Computed values

1. Cr3GaHfSe8 (space group R3m), spins parallel: MGGAC computed band gap 0.51 eV
2. Hf3AlP (space group Cmcm): HSE06 computed band gap 0.00 eV
3. GaAl3BP5 (space group R3m), -0.5% biaxial strain in the (10-10) plane: r²SCAN computed band gap 1.27 eV
4. SnC2Si13 (space group P-42m): PBEsol computed band gap 0.00 eV
5. Ni2Cu2Al3 (space group I4mm), -1.2% biaxial strain in the (001) plane: HSE06 computed band gap 0.00 eV
6. Al2PSb (space group I-42d), -2.4% uniaxial strain along [100]: HSE06 computed band gap 1.74 eV
7. In7Sn5 (space group Pmm2): vdW-DF3-opt1 computed band gap 0.00 eV
8. Ru6Al5Ge (space group Cmmm): SCAN computed band gap 0.00 eV
9. Fe2WCSn (space group P4/mmm), +1% biaxial strain in the (001) plane: HISS computed band gap 0.00 eV
10. C6H4ClNO2 (space group P1), at 6 GPa: rVV10 computed band gap 2.48 eV
11. PdNiSn4 (space group P4/mmm): r²SCAN computed band gap 0.00 eV
12. keatite (SiO2) (space group P43212), -1.5% uniaxial strain along [001]: HSE06 computed band gap 7.50 eV [observed: unstrained SiO2 (phase not stated): band gap = 8.95 eV]
13. Mg2CdSe3 (space group C2/m): PBEsol computed band gap 0.47 eV
14. PbCd3SeTe3 (space group Pmm2), +1% biaxial strain in the (001) plane, other dimensions held: WC computed band gap 0.97 eV
15. Sc2SbAs (space group R-3m): HSE06 computed band gap 0.00 eV
16. Sr4As2ClBr (space group P-1), at 6 GPa: r²SCAN0 computed band gap 1.63 eV
17. GaAlAs2 (space group P63mc): r²SCAN computed band gap 0.00 eV
18. chalcopyrite AgGaS2 (space group I-42d), +2% uniaxial strain along [100]: PBEsol computed band gap 0.95 eV [observed: unstrained AgGaS2 (I-42d): band gap = 2.75 eV (298 K)]
19. Ag2Cu7 (space group Immm): optB86b-vdW computed band gap 0.00 eV
20. Cs2H2Te (space group C2/c): HSE06 computed band gap 3.48 eV
21. V3Mo3Si2 (space group R32), +5.4% shear strain between [1-100] and [0001]: LDA computed band gap 0.00 eV
22. PtSiS (space group Pca21): LDA computed band gap 1.17 eV
23. K2SnF6 (space group Fm-3m): r²SCAN computed band gap 6.48 eV
24. C4Br4S3 (space group P-1), +0.75% biaxial strain in the (010) plane: r²SCAN+D3(BJ)-ATM computed band gap 1.53 eV